First-principles data

crystal  space group  functional  average plasma frequency (r2SCAN) [eV]
TlMoS2  P63/mmc  r2SCAN, from the Fermi surface  4.96
In2Sn2Te3  R-3m  r2SCAN, from the Fermi surface  1.17
InSn2As2  R-3m  r2SCAN, from the Fermi surface  5.10
Sn2GeAs2  R-3m  r2SCAN, from the Fermi surface  5.20